First-principles data

When the band of the symmetric Si-Cl stretch of Cl bonded to Si (one mode per cell) at the reacting site before the step O-SiHCl2* + H2O → O-SiHCl(OH)* + HCl (earlier: SiHCl3 binds at O-H and loses Cl as HCl) on amorphous SiO2 surface with 4.1 OH groups per nm² (1.5 nm² cell) is calculated with GGA-PBEsol (remark: one small patch, and a learned potential made the glass), the mean internuclear distance r of the bonds taking part in the stretch is 2.058 angstrom.